First-principles data

Compound	Theory	Remark	Reaction energy (each species adsorbed separately) [eV]
surface reaction CCHCH2CO(ads) + O(ads) → CCHCHCO(ads) + OH(ads) on Ru(0001)	r2SCAN+rVV10//rev-vdW-DF2	not checked against measurements	0.26
the reaction MoOCl4* → MoCl4* + O* on Mo(321)	rev-vdW-DF2	this method puts whole depositions too far uphill	-0.59